Calculated properties

Q: What does RPBE give for a (11-20)-oriented Ga2AlP2As surface in P3m1, No. 156 (5.9 Å film)?
A: The ionization potential (IP) is 5.22 eV.

Task: estimate the LDA result for a neutral H interstitial in RuCuAl4 in I422 (24-atom cell) (remark: doubtful: the cells may differ in a second way, such as a distortion that only some of them made, so their differences needn't come from the stated change).
Answer: electronic DOS in a window of about ±0.4 eV centered on the Fermi energy 0.369 states/eV per atom

Task: estimate the PET-MAD-S 1.6 (machine-learned potential) result for W2Mo5 in R-3m, No. 166.
Answer: lowest Γ-point phonon frequency excluding acoustic modes (imaginary reported as negative) 125.7 cm⁻¹

Q: What does PBE+D3 give for a nanosheet of BiSbSeTe2 in R3m, No. 160 (1 layer) (remark: doubtful)?
A: The ionization potential (IP) is 5.13 eV.

Q: What does r2SCAN give for a (0001)-oriented Co3Ru surface in P63/mmc, No. 194 (6.0 Å film)?
A: The electronic DOS in a window of about ±0.2 eV centered on the Fermi energy is 1.045 states/eV per atom, the spin polarization near the Fermi level is -42.01 % and the largest single-site spin moment (m_max) is 1.869 μB.

Task: estimate the r2SCAN result for a Te_As center in zinc blende aluminum arsenide in F-43m, No. 216 (1 in 16) (remark: doubtful).
Answer: net μ_spin per cell 0.108 μB and largest single-site spin moment (m_max) 0.001 μB

Task: estimate the MACE-MPA-0+D3(BJ) (machine-learned potential) result for Re3S4Cl in P-1.
Answer: average volume per atom 20.0 Å^3/atom

Q: What does PBE give for a sheet of Al3In2GaTe2Se4?
A: The calculated Eg is 1.96 eV.

Task: estimate the PBEsol result for a nanosheet of Al2BN3.
Answer: calculated Eg 3.30 eV

Q: What does PBEsol give for a (010)-oriented Ta2S5 surface in Pmmn, No. 59 (21.9 Å film)?
A: The workfunction is 5.39 eV.

Q: What does HSE06 give for a (001)-oriented RbBiO2 surface in C2/c, No. 15 (7.6 Å film)?
A: The calculated smallest direct gap is 3.085 eV.

Q: What does PBE+D3 give for a (11-20)-oriented GaAl2N3 surface in P3m1, No. 156 (4.7 Å film)?
A: The ionization potential (IP) is 5.25 eV.

Q: What does PET-OMAD-S (machine-learned potential) give for TiMo3CN3 in P3m1, No. 156?
A: The formation energy is -0.67 eV atom⁻¹.

Q: What does HSE06 give for a nanosheet of B2PN?
A: The ionization potential (IP) is 5.57 eV.

Task: estimate the PBE+D3(BJ) result for a neutral Se_Pt center in 1T-platinum diselenide (under +1.5% of biaxial strain in the (0001) plane, 27-atom cell).
Answer: average outward displacement of the defect's nearest neighbors 0.184 Å and largest displacement magnitude among host-lattice atoms 0.184 Å

Task: estimate the PBE result for the (11-20) surface of Ga2AlAs3 in P3m1 (4.1 Å film).
Answer: E_vac − E_CBM 3.62 eV

Q: What does PBE give for a nanosheet of InVSe4 in P2/m, No. 10 (1 layer)?
A: The magnetic moment is 0.09 μB per atom.

Task: estimate the PBE+D3(BJ) result for InTe (indium monotelluride) in P-6m2, No. 187.
Answer: cell parameter a 4.325 Å and lattice parameter c 17.37 Å

Task: estimate the PBE result for Ni2Cu3 in C2/m, No. 12.
Answer: bulk modulus K 167 GPa

Q: What does PBEsol give for a Zr_Sc center (site 1 of 2) in LuSc3N4 in R-3m, No. 166 (1 in 12)?
A: The ΔE_sub is -0.51 eV.

Task: estimate the SevenNet-l3i5 (machine-learned potential) result for the (11-20) surface of TaNb3N4 in P-6m2 (4.5 Å film).
Answer: surface energy γ 1.70 J m⁻²

Q: What does PBE give for a (11-20)-oriented IrCuAl3 surface in P3m1, No. 156 (8.4 Å film)?
A: The surface energy γ is 1.48 J m⁻².

Task: estimate the LDA result for the (110) surface of FePt2Hg in P4/mmm (4.1 Å film).
Answer: workfunction 5.00 eV

Q: What does PET-OMat-S (machine-learned potential) give for GaHg in P213, No. 198?
A: The average volume per atom is 23.5 Å^3/atom.